crystal & space group & case & theory & result \\
\hline
MnZnOTe & P3m1 & +2% biaxial strain in the (0001) plane & PBE+U & density of states within about 0.2 eV of the Fermi level 0.057 states/eV per atom; spin polarisation near the Fermi level 53.81 %; largest spin moment on one atom 4.497 μB \\
Sc₂ZnSi & P4/mmm, No. 123 & - & WC & density of states within about 0.2 eV of the Fermi level 0.681 states/eV per atom; mean Fermi velocity 2.944 10⁵ m/s \\
ordered ZnSe₀.₅Te₀.₅ & R3̄m, No. 166 & - & AM05 & density of states within about 0.2 eV of the Fermi level 0.303 states/eV per atom; mean Fermi velocity 6.498 10⁵ m/s \\
AuInSTe & R3m, No. 160 & - & LAK & density of states within about 0.2 eV of the Fermi level 0.033 states/eV per atom \\